Calculated properties

AgHS in Aem2, sheet, 1 layer | HISS | IP: 6.4 eV
LaAuO in P4/nmm, (101) surface, 10.6 Å film | MS-PBEl | IP: 4.0 eV
monoclinic Ga4Se3S in C2/m, #12, 2D form, 3 layers | PBEsol+D3(BJ) (remark: doubtful) | IP: 5.4 eV
tetragonal SrHN(110) in I4mm, #107, 10.6 Å film | rev-vdW-DF2 | IP: 2.6 eV
copper metagermanate, 2D form | DFT-PBEsol | IP: 6.3 eV
monoclinic TaMoReS6 in Cm, #8, 2D form, 2 layers | HSE06+D3 | IP: 5.8 eV
hexagonal magnesium carbodiimide(11-20) in P63/mmc, #194, 4.9 Å film | SCAN+rVV10 | IP: 5.2 eV
thenardite-type cadmium orthosilicate(001), 14.8 Å film | DFT-r2SCAN | IP: 7.0 eV